Calculated properties

formula; system; theory; remark; isotropic hyperfine interaction with the oxygen-17 nucleus [MHz]; ¹⁷O axial hyperfine parameter b with A∥ = a + 2b [MHz]; ¹⁷O C_Q [MHz]; η; N↑ − N↓ in the atom's Voronoi cell [electrons]; l = 0 projected spin population in the atom's PAW sphere [electrons]
low quartz (SiO2); vacancy-germanium pair (V_{O}–Ge_{Si}), charge -1, spin 1/2, about C1 symmetry, nucleus: O with 1 Si at 1.58 Å and 1 Ge at 1.84 Å, 1.84 Å from the atom with the most spin; HSE06; a lower, rearranged state exists; -26.8; -3.93; -5.47; 0.38; 0.024; 0.003
monoclinic HfO2; ruthenium replacing hafnium (Ru_{Hf}), charge +2, spin 1, about C1 symmetry, nucleus: O with 1 Ru at 2.03 Å and 3 Hf at 2.22 to 2.35 Å, 2.03 Å from the atom with the most spin; HSE06; -; -4.91; 5.34; -6.19; 0.33; 0.077; 0.001